{"formula": "amorphous 1:1:2 indium-gallium-zinc oxide", "case": "O atom (neighbours Zn at 1.96 Å (which has 3 O), Ga at 2.03 Å (3 O), In at 2.13 Å (5 O), Zn at 2.19 Å (4 O); 2.96 Å from the defect) at an O vacancy (charge 0; the missing O was bonded to 2 In, 1 Ga and 1 Zn; nearest metals Ga at 1.6 Å, In at 1.9 Å, Zn at 2.3 Å, In at 2.7 Å and Ga at 3.0 Å)", "xc": "r2SCAN ΔSCF", "remark": "not checked against measurements; a learned potential made the glass; includes a lasting rearrangement of the glass", "O 1s binding energy relative to the average for oxygen in the defect-free film [eV]": 0.09}
{"formula": "amorphous HfO2 on amorphous Al2O3", "case": "O atom (bonded to 3 Hf at 2.04 to 2.16 Å; 5.1 Å from the defect's centre; 5.8 Å into the amorphous HfO2 from the other interface) at an O vacancy (charge -2; spin moment 2 μB; 5.1 Å into the amorphous HfO2 from the interface) in a stack", "xc": "PBEsol ΔSCF on HSE06 geometries", "remark": "atoms' shifts narrowly missed their lab check; one small model of the interface; the mean of any spin-split line; includes a wider rearrangement of the stack", "O 1s BE shift vs. the same atom without the defect [eV]": -0.31}
{"formula": "bare Cu(111)", "case": "O atom (bonded to C and Al, and to Cu of the surface; one of 2 alike) of intact adsorbed Al(OMe)3, coverage 1.14 per nm²", "xc": "PBEsol ΔSCF on r2SCAN+rVV10 geometries", "remark": "not checked against measurements", "core-level O 1s binding-energy shift (relative to O bonded to C and Al in gaseous Al(OMe)3, after adding the adsorbate-free surface's work function) [eV]": -1.56}
{"formula": "α-quartz SiO₂", "case": "Kᵢ-Sn_Si, charge +1, atom: O with 1 Si at 1.62 Å, 1 Sn at 1.94 Å and 1 K at 2.85 Å, 1.9 Å from the defect", "xc": "HSE06 ΔSCF on r2SCAN geometries", "remark": "such values missed their lab check", "ΔEB(O 1s) relative to the perfect crystal [eV]": 0.34}
{"formula": "amorphous Al₂O₃ film on amorphous InGaZn₄O₇", "case": "O atom (bonded to 3 Zn at 1.96 to 2.07 Å and 1 In at 2.15 Å; 2.7 Å from the defect's centre; 2.8 Å into the amorphous InGaZn4O7 from the interface) at an O vacancy (charge 0; 2.2 Å into the amorphous InGaZn4O7 from the interface) in a stack", "xc": "HSE06 ΔSCF", "remark": "atoms' shifts narrowly missed their lab check; one small model of the interface", "O 1s XPS peak shift toward higher binding energy from the average position inside the amorphous InGaZn₄O₇ before the defect is introduced [eV]": -0.54}
{"formula": "m-HfO₂", "case": "Re_Hf center, charge +3, atom: O with 1 Re at 1.84 Å and 2 Hf at 2.26 to 2.31 Å, 1.8 Å from the defect", "xc": "r2SCAN ΔSCF", "remark": "such values missed their lab check", "O 1s core-level shift relative to the same site in the perfect crystal [eV]": 1.92, "O 1s binding energy minus its site-averaged value in the defect-free lattice [eV]": 1.67, "O 1s initial-state CLS vs. the equivalent site in defect-free bulk [eV]": 2.74, "final-state contribution to the O 1s core-level shift relative to the same site in the perfect crystal [eV]": -0.82}
{"formula": "amorphous In-Zn oxide (In:Zn = 1:3)", "case": "O atom (neighbours Zn at 1.90 Å (which has 4 O), Zn at 1.98 Å (4 O), Zn at 2.04 Å (4 O), Zn at 2.05 Å (5 O)), defect-free, quenched sample 5", "xc": "LAK ΔSCF on r2SCAN geometries", "remark": "not checked against measurements; a learned potential made the glass", "O 1s binding energy relative to the average for oxygen in the defect-free film [eV]": -0.24}
{"formula": "a-In-Ga-O (cation ratio In:Ga = 1:5)", "case": "O atom (neighbours Ga at 1.85 Å (which has 4 O), Ga at 1.87 Å (5 O), Ga at 1.93 Å (5 O)), defect-free, quenched sample 3", "xc": "HSE06 ΔSCF on r2SCAN geometries", "remark": "not checked against measurements; a learned potential made the glass", "O 1s binding energy relative to the average for oxygen in the defect-free film [eV]": 0.08}
{"formula": "(111)Si/SiO₂ structure", "case": "O atom (bonded to 2 Si at 1.64 to 1.66 Å with an angle of 137°; 1.7 Å from the defect's centre; 1.9 Å into the amorphous SiO2 from the interface) at a Si dangling bond (backed by two O and one Si) (charge 0; spin moment 1 μB; 1.4 Å into the amorphous SiO2 from the interface) in a stack", "xc": "HSE06 ΔSCF", "remark": "atoms' shifts narrowly missed their lab check; one small model of the interface; the mean of any spin-split line", "O 1s BE shift vs. the same atom without the defect [eV]": -0.17}
{"formula": "a-InGaZnO₄ (low density, 5.53 g/cc)", "case": "O atom (of a hydroxyl; neighbours Ga at 1.90 Å (which has 5 O), Zn at 2.10 Å (4 O), Zn at 2.13 Å (4 O); H at 0.993 Å; 0.99 Å from the defect) at interstitial H (charge +1; as a hydroxyl; nearest metals Ga at 2.3 Å, Zn at 2.4 Å, Zn at 2.5 Å, Zn at 2.5 Å and Ga at 2.9 Å)", "xc": "r2SCAN ΔSCF", "remark": "a learned potential made the glass; without the cell's charged background, about 0.2 eV higher per unit of positive charge", "O 1s binding energy relative to the average for oxygen in the defect-free film [eV]": 1.59}
{"formula": "m-HfO₂(001)/a-SiO₂ heterostructure", "case": "O atom (bonded to 2 Si at 1.62 to 1.64 Å with an angle of 146°; 1.8 Å from the defect's centre; 2.6 Å into the amorphous SiO2 from the interface) at interstitial H (charge +1; 1.7 Å into the amorphous SiO2 from the interface) in a stack", "xc": "r2SCAN ΔSCF on HSE06 geometries", "remark": "atoms' shifts narrowly missed their lab check; one small model of the interface", "O 1s BE shift vs. the same atom without the defect [eV]": 0.83}
{"formula": "amorphous ZrO₂ film on amorphous Al₂O₃", "case": "O atom (bonded to 3 Zr at 2.02 to 2.28 Å; 4.1 Å from the defect's centre; 5.0 Å into the amorphous ZrO2 from the other interface) at interstitial H (charge -1; 5.2 Å into the amorphous ZrO2 from the interface) in a stack", "xc": "HSE06 ΔSCF", "remark": "atoms' shifts narrowly missed their lab check; one small model of the interface; includes a wider rearrangement of the stack", "O 1s BE shift vs. the same atom without the defect [eV]": -0.33}
{"formula": "amorphous HfO2 on amorphous In2O3", "case": "O atom (bonded to 1 Al at 1.84 Å, 1 In at 2.11 Å and 1 Hf at 2.14 Å; bonded to the added Al; 1.4 Å into the amorphous In2O3 from the interface) at Al on In's site with added H (charge +1; 3.5 Å into the amorphous In2O3 from the interface) in a stack", "xc": "HSE06 ΔSCF", "remark": "atoms' shifts narrowly missed their lab check; one small model of the interface; includes a wider rearrangement of the stack", "O 1s BE shift vs. the same atom without the defect [eV]": 0.79}
{"formula": "monoclinic ZrO₂", "sg": "P2₁/c", "case": "Vac_Zr-Cl_O, charge -1, on the O site with 3 Zr at 2.05 to 2.16 Å, atom: O with 1 Cl at 1.67 Å and 2 Zr at 2.17 to 2.36 Å, 1.7 Å from the defect", "xc": "HSE06 ΔSCF on r2SCAN geometries", "remark": "such values missed their lab check", "O 1s core-level shift relative to the same site in the perfect crystal [eV]": 2.23, "O 1s binding energy minus its site-averaged value in the defect-free lattice [eV]": 1.98}
{"formula": "adsorbate-free hexagonal La₂O₃(0001)", "case": "O atom (bonded to C; O-C 1.15 Å) of intact adsorbed Mo(CO)6, coverage 0.83 per nm²", "xc": "r2SCAN ΔSCF on r2SCAN+rVV10 geometries", "remark": "its lab check passed, but had no case like this; the substrate's O line converged slowly; a bond of the surface opens; a little less sure, as it converged slowly", "O 1s BE shift from the substrate signal [eV]": 4.23, "O 1s final-state shift vs. the substrate line [eV]": 0.98}
{"formula": "2H-MoS₂", "sg": "P6₃/mmc", "case": "O_S-Nb_Mo, 2H polytype, at the measured lattice, charge -1, atom: O with 2 Mo at 2.07 Å and 1 Nb at 2.08 Å, part of the defect", "xc": "PBEsol ΔSCF on r2SCAN geometries", "remark": "such values missed their lab check", "ΔEB(O 1s) relative to O_S (q = 0) [eV]": -0.58}
{"formula": "amorphous In-Zn oxide (In:Zn = 1:1)", "case": "hydroxyl's O at interstitial H (charge -1; with two electrons trapped on metals)", "xc": "LAK ΔSCF on r2SCAN geometries", "remark": "a learned potential made the glass; without the cell's charged background, about 0.2 eV higher per unit of positive charge; most sites may ionize in a larger cell; some sites aren't minima in HSE06; most sites include a lasting rearrangement of the glass; most sites are probably less stable than at charge +1", "site-averaged O 1s CLS (30 sites, site BE minus mean O BE in the defect-free film) [eV]": 1.18, "ΔBE(O 1s) relative to the O mean in the defect-free film (min of 30 sites) [eV]": 0.19, "O 1s binding energy minus its mean over O atoms in the defect-free film, highest of 30 sites [eV]": 1.93, "mean shift in O 1s core-electron binding energy (ΔCEBE) across the 4 sites whose first coordination shell is 2 In, measured from the O average in the defect-free film [eV]": 1.10, "site-averaged oxygen 1s core-electron binding energy shift (ΔCEBE) for the 8 sites bonded to 2 indium and 1 zinc atoms, relative to the oxygen mean in the defect-free film [eV]": 1.21, "mean shift in O 1s core-electron binding energy (ΔCEBE) across the 7 sites whose first coordination shell is 3 In, measured from the O average in the defect-free film [eV]": 1.47}
{"formula": "SiO₂ on the Si₃N₄ substrate", "case": "O atom (bonded to 1 Si at 1.64 Å and 1 As at 1.83 Å with an angle of 110°; bonded to the added As; 0.9 Å into the amorphous Si3N4 from the interface) at a Si dangling bond (backed by two N and one O) with As in place of the Si (charge -1; spin moment 1 μB; 0.1 Å into the amorphous Si3N4 from the interface) in a stack", "xc": "r2SCAN ΔSCF on HSE06 geometries", "remark": "atoms' shifts narrowly missed their lab check; one small model of the interface; the mean of any spin-split line; includes this model's interface dipole", "O 1s XPS peak shift toward higher binding energy from the average position inside the amorphous SiO₂ before the defect is introduced [eV]": -2.15}
{"formula": "amorphous HfO₂ film on amorphous InGaZn₄O₇", "case": "O atom (bonded to 1 Ga at 1.83 Å and 2 Hf at 2.16 to 2.25 Å; 3.1 Å from the defect's centre; 0.8 Å into the amorphous HfO2 from the interface) at In on Hf's site (charge -1; 0.6 Å into the amorphous HfO2 from the interface) in a stack", "xc": "HSE06 ΔSCF", "remark": "atoms' shifts narrowly missed their lab check; one small model of the interface", "O 1s XPS peak shift toward higher binding energy from the average position inside the amorphous HfO₂ before the defect is introduced [eV]": 0.08}
{"formula": "rhombohedral perovskite LaAlO₃", "case": "Sb_Al center, charge 0, atom: O with 1 Al at 1.88 Å, 1 Sb at 2.08 Å and 4 La at 2.50 to 3.02 Å, 2.1 Å from the defect", "xc": "HSE06 ΔSCF on r2SCAN geometries", "remark": "such values missed their lab check", "ΔEB(O 1s) relative to the perfect crystal [eV]": 0.08}
{"formula": "a-Ga-Zn-O (cation ratio Ga:Zn = 2:1)", "case": "O atom (neighbours Ga at 1.88 Å (which has 4 O), Ga at 1.91 Å (4 O), Ga at 1.91 Å (4 O); 2.65 Å from the defect) at interstitial H (charge -1; as H on metal; nearest metals Zn at 1.7 Å, Zn at 1.7 Å, Ga at 2.5 Å, Ga at 3.1 Å and Ga at 3.3 Å)", "xc": "r2SCAN ΔSCF", "remark": "not checked against measurements; a learned potential made the glass; usually not the lowest form at this charge; includes a lasting rearrangement of the glass; without the cell's charged background, about 0.2 eV higher per unit of positive charge", "O 1s binding energy relative to the average for oxygen in the defect-free film [eV]": 0.55}
{"formula": "film of HfO₂ on SiO₂-covered Si(110)", "case": "O atom (bonded to 3 Hf at 2.03 to 2.29 Å; 2.4 Å from the defect's centre; 3.2 Å into the amorphous HfO2 from the SiO2/HfO2 interface nearest the channel's upper face) at an O vacancy (charge 0; 2.9 Å into the amorphous HfO2 from the SiO2/HfO2 interface nearest the channel's upper face) in a stack", "xc": "PBEsol ΔSCF on HSE06 geometries", "remark": "atoms' shifts narrowly missed their lab check; one small model of the interface; not converged with the cell's size", "O 1s BE shift vs. the same atom without the defect [eV]": -0.10, "ΔEB^initial(O 1s) vs. the same atom without the defect [eV]": 0.06}
{"formula": "orthorhombic Hf₀.₅Zr₀.₅O₂ film between (001)-oriented tungsten electrodes, with 6.0 extra oxygen atoms per square nanometer", "case": "O atom (bonded to 1 Si at 1.65 Å, 2 Hf at 2.35 to 2.54 Å and 1 Zr at 2.40 Å; bonded to the added Si; 4.1 Å into the orthorhombic Hf0.5Zr0.5O2 from the electrode's outer plane that the polarization points towards) at Si on Zr's site (3.5 Å into the orthorhombic Hf0.5Zr0.5O2 from the electrode's outer plane that the polarization points towards) in a stack", "xc": "PBEsol ΔSCF on r2SCAN geometries", "remark": "atoms' shifts narrowly missed their lab check; one small model of the interface; the stack has a lower, rebuilt form; atoms move off their sites", "O 1s BE shift vs. the same atom without the defect [eV]": 1.39, "ΔEB^initial(O 1s) vs. the same atom without the defect [eV]": 0.85, "final-state contribution to the O 1s core-level shift relative to the same atom without the defect [eV]": 0.54}
{"formula": "amorphous 3:2:1 indium-gallium-zinc oxide", "case": "O atom (of a hydroxyl; neighbours Zn at 2.04 Å (which has 5 O), Zn at 2.15 Å (3 O), In at 2.51 Å (6 O); H at 0.993 Å; 0.99 Å from the defect) at interstitial H (charge -1; as a hydroxyl; nearest metals Zn at 2.2 Å, Zn at 2.4 Å, Zn at 2.5 Å, In at 3.0 Å and In at 3.1 Å)", "xc": "r2SCAN ΔSCF", "remark": "a learned potential made the glass; the structure isn't a minimum in HSE06; it may ionize in a larger cell; metals trap two of the electrons, and in HSE06 such forms are almost never as stable as charge +1; without the cell's charged background, about 0.2 eV higher per unit of positive charge", "O 1s binding energy relative to the average for oxygen in the defect-free film [eV]": 0.53}